DFT (PBEsol) predicts that MgAl2S4 (I-42m) has an enthalpy of formation of -1.17 eV atom⁻¹.
PET-OMat-S+D3(BJ) (machine-learned potential) predicts that ZrSHCl (R3m) has a volume of 16.6 A^3/atom.